Computed values

formula  symmetry  case  method  remark  result
(010)-oriented orthorhombic MnSbS₂Cl surface  Pnma  slab thickness = 5.7 Å  PBEsol+DMFT  not the ground state  largest lasting moment of a d shell in the paramagnet 4.826 μB; largest instantaneous moment of a d shell 4.845 μB
(100)-oriented tetragonal MnPt₇Si₂ surface  I4/mmm  slab thickness = 5.9 Å  HSE12s  not the ground state  density of states within about 0.2 eV of the Fermi level 0.328 states/eV per atom; spin polarisation near the Fermi level -4.44 %; largest spin moment on one atom 4.625 μB